1. Ga₂AlP₂Bi [Imm2]: PBEsol+D3(BJ) (remark: doubtful: it includes the strain energy of another functional's geometry) enthalpy of formation -0.2 eV/atom
2. Al₂SiTe [I4̄2d]: TM enthalpy of formation 0.0 eV/atom
3. Ga₂B₄As₃Sb₃ [P3m1]: PET-MAD-S 1.6 (machine-learned potential) enthalpy of formation 0.1 eV/atom
4. Sc₂TiPd₃ [Cmmm]: MACE-MPA-0 (machine-learned potential) enthalpy of formation -0.8 eV/atom
5. ordered HgSn₀.₅Ge₀.₅P₂ [I4̄]: DFT-PBEsol enthalpy of formation 0.0 eV/atom
6. GeBiSe3 [R-3]: HSE06+D3(BJ) enthalpy of formation -0.4 eV/atom
7. CoRh₂Au [I4̄m2]: SevenNet-l3i5 (machine-learned potential) enthalpy of formation 0.2 eV/atom
8. PtAuAgZn [P4mm]: AM05 enthalpy of formation -0.2 eV/atom
9. SbAlPAs [R3m]: DFT-PBEsol enthalpy of formation 0.0 eV/atom
10. CaPtGe [P6₃/mmc]: DFT-r2SCAN enthalpy of formation -0.9 eV/atom
11. In₂SbAlAs₄ [R3m]: PET-OMAD-S (machine-learned potential) enthalpy of formation 0.0 eV/atom
12. Hg3Zn2Se2Te3 [R3m]: TM (remark: doubtful: it includes the strain energy of another functional's geometry) enthalpy of formation -0.2 eV/atom
13. Y₃ZnAl₃Si₂ [P6̄2m]: DFT-r2SCAN enthalpy of formation -0.7 eV/atom
14. SrCd₂Br₅Cl [Cm]: AM05 (remark: doubtful: it includes the strain energy of another functional's geometry) enthalpy of formation -1.3 eV/atom
15. Zr₃Sc₃Ru₂Pt₄ [I4/mmm]: r2SCAN+D3(BJ)+SOC enthalpy of formation -1.0 eV/atom
16. ordered Ba₀.₅Sr₀.₅Te [P4/mmm]: PET-MAD-S 1.6 (machine-learned potential) enthalpy of formation -2.1 eV/atom
17. YPdZn₂Al [Imm2]: DFT-PBEsol enthalpy of formation -0.6 eV/atom
18. CsPdO₆Br [P312]: MACE-MPA-0+D3(BJ) (machine-learned potential) enthalpy of formation -0.4 eV/atom
19. HgIn2Se2Te2 [C2]: DFT-HSE06 enthalpy of formation -0.5 eV/atom
20. H₂InCl₅ [P1]: PET-OMAD-S+D3(BJ) (machine-learned potential) enthalpy of formation -0.8 eV/atom
21. FeZn₂Cu [P4/mmm]: PET-OMat-S (machine-learned potential) enthalpy of formation 0.0 eV/atom
22. Lu₂Si₂O₇ [Fd3̄m]: DFT-HSE06 enthalpy of formation -3.2 eV/atom
23. Cd₃Zn₄O₇ [R3m]: r2SCAN+rVV10 enthalpy of formation -1.4 eV/atom
24. Sc₂IrAg [Fm3̄m]: vdW-DF-cx (remark: doubtful: it includes the strain energy of another functional's geometry) enthalpy of formation -0.7 eV/atom
25. ordered Sc₀.₈₇₅In₀.₁₂₅N [Cmmm]: r2SCAN+rVV10 enthalpy of formation -2.0 eV/atom
26. LiNbTeO₆ [R3]: DFT-r2SCAN enthalpy of formation -2.1 eV/atom
27. Y₄AuZn₂Al [R3̄m]: PET-OMat-S (machine-learned potential) enthalpy of formation -0.5 eV/atom
28. ordered RbBr₀.₂I₀.₈ [I4/mmm]: DFT-r2SCAN enthalpy of formation -1.9 eV/atom
29. Na₂MnSnBr₆ [R3]: DFT-HSE06 enthalpy of formation -1.3 eV/atom
30. Cu3PO4 [P-43m]: DFT-HSE06 (remark: doubtful: it includes the strain energy of another functional's geometry) enthalpy of formation -1.2 eV/atom
31. YMnIr₂Al [I4̄m2]: DFT-r2SCAN (remark: not the ground state) enthalpy of formation -0.8 eV/atom
32. Zn₂SbBr [P4̄m2]: DFT-PBEsol enthalpy of formation -0.3 eV/atom